{"formula": "cubic Si", "sg": "Fd-3m", "case": "cleavage through a sheet of P on Si sites in the (111) plane, P coverage 1.95 atoms nm⁻² or 1 per 4 primitive 1×1 cells, no net cell charge, cleavage through a 2.36 Å interlayer gap", "xc": "PBEsol on rescaled r²SCAN geometries", "remark": "not checked against measurements", "change in rigid work of separation per P atom relative to the pure crystal [eV]": -1.36, "maximum traction under rigid separation (estimated at the r2SCAN peak-traction opening) [GPa]": 19.1, "relative change in maximum cleavage stress with respect to the pristine crystal, estimated at the separation where the r²SCAN traction peaks [%]": -10.6}